Simulation summary

Compound	Space group	Method	Result
tetragonal Ca3AgIn12	P4/mmm, tetragonal	DFT (r2SCAN)	mean Bader charge (Ca) 1.30 e; mean Bader charge (Ag) -0.24 e; mean Bader charge (In) -0.31 e
hexagonal ordered Ba0.5Sr0.5GaSi	P63/mmc, hexagonal	DFT (r2SCAN)	permittivity at 633 nm (ε1) 10; permittivity at 633 nm (ε2) 8.4
tetragonal UNi2Ge2	I4/mmm, tetragonal	DFT (r2SCAN)	states at Fermi level with spin-orbit coupling 0.58 per eV per atom
tetragonal Mg4NiAg3	P4/mmm, tetragonal	DFT (r2SCAN)	reflectance (450 nm) 77 %; reflectance (550 nm) 67 %; reflectance (633 nm) 64 %; reflectance (650 nm) 65 %